Calculated properties

reaction Ir(EtCp)(cod)* → Ir(EtCp)* + cod* on Ir(111), cod: 1,5-cyclooctadiene by rev-vdW-DF2 (remark: this method missed its lab check; DFT didn't follow the whole path) => transition-state energy relative to the adsorbed reactant 1.66 eV, transition-state energy relative to the gas-phase reactant 0.32 eV
surface reaction cyclo[CH2CH2CH2CH2CH2CH](ads) → cyclo[CH2CH2CH2CH2CHCH](ads) + H(ads) on tetragonal MoSi2(112) (Si termination) by RPBE//rev-vdW-DF2 => transition-state energy relative to the adsorbed reactant 1.89 eV
cleavage of surface-bound TiF into adsorbed Ti and F atoms on the Al-terminated (110) facet of γ-TiAl by r2SCAN+rVV10//rev-vdW-DF2 (remark: the same calculation in rev-vdW-DF2 missed its lab check; the energy of spin polarization is rev-vdW-DF2's; the slab's lower magnetic state isn't used) => transition-state energy relative to the adsorbed reactant 1.20 eV
loss of one H atom from adsorbed BH3 to the Mo(110) surface, leaving BH2* and H*, at a (CH3)3CN precoverage of 2.9 per nm², surface cell area 1.75 nm² by RPBE//rev-vdW-DF2 (remark: the barrier may be too high, as the path starts above the reactants' lowest state) => transition-state energy relative to the adsorbed reactant 0.29 eV, Ea of the reverse step, with the products adsorbed apart as the reference 0.58 eV
reaction AlI* → Al* + I* on the Al/Rh-terminated RhAl(110) surface by optB88-vdW//rev-vdW-DF2 (remark: the same calculation in rev-vdW-DF2 missed its lab check) => transition-state energy relative to the adsorbed reactant 0.46 eV, transition-state energy relative to the gas-phase reactant -2.57 eV
surface reaction CH3CH2CH2_ads → CH3CH2CH_ads + H_ads on single-crystal Ru(10-11) by optB88-vdW//rev-vdW-DF2 (remark: the same calculation in rev-vdW-DF2 missed its lab check) => transition-state energy relative to the adsorbed reactant 0.44 eV
the reaction RhO(acac)* → Rh(acac)* + O* on Rh(211), acac: acetylacetonate by rev-vdW-DF2 (remark: this method missed its lab check) => transition-state energy relative to the adsorbed reactant 0.48 eV
AlH3I_ads → AlH3_ads + I_ads on aluminum-terminated Al3Ti(110) by optB88-vdW//rev-vdW-DF2 (remark: the same calculation in rev-vdW-DF2 missed its lab check) => transition-state energy relative to the adsorbed reactant 0.26 eV
CH2CH* dissociation into CH2* and CH* on W(110) by RPBE//rev-vdW-DF2 => transition-state energy relative to the adsorbed reactant 0.86 eV
bond cleavage in Mo(NH3)Cl3* yielding Mo(NH2)Cl3* and H* on the Mo/N-terminated (001) facet of β-phase Mo2N by RPBE//rev-vdW-DF2 => transition-state energy relative to the adsorbed reactant 1.07 eV
Al(CH3CH(CH2)CH3)Cl2* → AlCl2* + CH3CH(CH2)CH3* over the Al/Ni-terminated NiAl (110) surface by r2SCAN+rVV10//rev-vdW-DF2 (remark: the same calculation in rev-vdW-DF2 missed its lab check) => transition-state energy relative to the adsorbed reactant 0.74 eV, transition-state energy relative to the gas-phase reactant -1.18 eV
Al(C2H5)3I_ads → Al(C2H5)3_ads + I_ads on aluminum-terminated Al3Ta(110) by rev-vdW-DF2 (remark: this method missed its lab check; only an estimate, as no saddle converged) => transition-state energy relative to the adsorbed reactant 0.32 eV
the reaction H2O* → OH* + H* on Ni(111) by optB88-vdW//rev-vdW-DF2 (remark: the same calculation in rev-vdW-DF2 missed its lab check) => transition-state energy relative to the adsorbed reactant 0.95 eV, transition-state energy relative to the gas-phase reactant 0.48 eV
the reaction CH3CCHC(CH3)O* → CH3CCHC(CH2)O* + H* on Co/Si-terminated CoSi(100) by r2SCAN+rVV10//rev-vdW-DF2 (remark: the same calculation in rev-vdW-DF2 missed its lab check; the slab's lower magnetic state isn't used) => transition-state energy relative to the adsorbed reactant 0.58 eV
bond scission in CCCCC* to give CCCC* and C* on the RhSi(011) slab terminated by Si atoms (structure type MnP, bulk cell with b < a < c) by optB88-vdW//rev-vdW-DF2 (remark: the same calculation in rev-vdW-DF2 missed its lab check) => transition-state energy relative to the adsorbed reactant 1.88 eV
SiH2Cl2_ads → SiHCl2_ads + H_ads on silicon-terminated Mo5Si3(110) by optB88-vdW//rev-vdW-DF2 (remark: the same calculation in rev-vdW-DF2 missed its lab check; the barrier may be too low, as DFT didn't follow the whole path; it probably has a faster way to split) => transition-state energy relative to the adsorbed reactant 0.00 eV, transition-state energy relative to the gas-phase reactant -1.27 eV
the reaction SiH3I* → SiH3* + I* on Si-terminated TaSi2(10-12) by rev-vdW-DF2 (remark: this method missed its lab check; it probably has a faster way to split; the saddle is mainly another motion than the bond's breaking) => transition-state energy relative to the adsorbed reactant 0.13 eV, transition-state energy relative to the gas-phase reactant -0.29 eV
reaction cyclo[CH2CH2CH2CH2CH]* → cyclo[CH2CH2CH2CHCH]* + H* on Ni/Si-terminated NiSi(010) (axes b < a < c) by optB88-vdW//rev-vdW-DF2 (remark: the same calculation in rev-vdW-DF2 missed its lab check) => transition-state energy relative to the adsorbed reactant 1.05 eV
the reaction Ti(NH3)CpCl3* → TiCpCl3* + NH3* on N/Ti-terminated TiN(100) by rev-vdW-DF2 (remark: this method missed its lab check) => transition-state energy relative to the adsorbed reactant 0.28 eV
SiBr3CH3* decomposition to SiBr2CH3* + Br* on the Si termination of C49-TiSi2(021) in the a < c < b cell setting by r2SCAN+rVV10//rev-vdW-DF2 (remark: the same calculation in rev-vdW-DF2 missed its lab check) => transition-state energy relative to the adsorbed reactant 0.60 eV, transition-state energy relative to the gas-phase reactant 0.14 eV
AlCl3(a) → AlCl2(a) + Cl(a) on Al3Sc(111)-Al/Sc by r2SCAN+rVV10//rev-vdW-DF2 (remark: the same calculation in rev-vdW-DF2 missed its lab check) => transition-state energy relative to the adsorbed reactant 0.13 eV, transition-state energy relative to the gas-phase reactant -1.72 eV
the reaction Mo(CH3C(CH2)(CH3)N)((CH3)3CN)* → Mo((CH3)3CN)* + CH3C(CH2)(CH3)N* on Si-terminated Mo3Si(110) by rev-vdW-DF2 (remark: this method missed its lab check) => transition-state energy relative to the adsorbed reactant 0.96 eV
reaction Co(EtCp)2* → Co(cyclo[C(CHCH3)CHCHCHCH])(EtCp)* + H* on Al/Co-terminated CoAl(110) precovered with 1.9 CH3CH(CH2)CH3 per nm², surface cell area 1.6 nm² by r2SCAN+rVV10//rev-vdW-DF2 (remark: the same calculation in rev-vdW-DF2 missed its lab check on clean surfaces' barriers; the energy of spin polarization is rev-vdW-DF2's; the program warned about an electronic state; the slab's lower magnetic state isn't used) => transition-state energy relative to the adsorbed reactant 0.71 eV
surface reaction CH3N(CH2)CHC(CH2)O_ads → CH2N(CH2)CHC(CH2)O_ads + H_ads on single-crystal Cu(111) by r2SCAN+rVV10//rev-vdW-DF2 (remark: the same calculation in rev-vdW-DF2 missed its lab check) => transition-state energy relative to the adsorbed reactant 0.99 eV